formula	theory	remark	thermochemical threshold Eth(0 K) [eV]
gas-phase ion-pair formation e⁻ + AlH(SMe) → Al(SMe)⁺ + H⁻ + e⁻	PBE0-D3(BJ)//ωB97X-D3(BJ)	not checked against measurements	9.36